{"compound": "ordered In0.25Al0.5Ga0.25As0.25P0.25Sb0.5", "space_group": "P1", "system": "1/1 superlattice", "method": "r2SCAN+D3(BJ)", "computed E_gap [eV]": 1.30}
{"compound": "Na2SrSeS", "space_group": "P3m1", "system": "3 + 3 superlattice", "method": "HSE06 hybrid DFT", "computed E_gap [eV]": 3.41}
{"compound": "Pd2AgZn", "space_group": "P4/mmm", "method": "HSE06 hybrid DFT", "computed E_gap [eV]": 0.00}
{"compound": "MgMnMo2O8", "space_group": "P2", "system": "1/1 superlattice", "method": "SCAN+rVV10", "computed E_gap [eV]": 0.85}